Simulation summary

| formula | case | theory | remark | log K for binding at 25 °C | ΔG° of reaction at 25 °C [kJ/mol] |
|---|---|---|---|---|---|
| [Ga(H2O)6]^3+ + C4H4O5^2- = [Ga(C4H4O5)(H2O)3]^+ + 3 H2O (aqueous) | ligand, in any protonation state: L-malate | ωB97M-V/SMD//B3LYP-D4 with 12 explicit outer waters | this method missed its lab check; the method's mean absolute error on like measurements is 1.8 log units | 8.3 | -47.6 |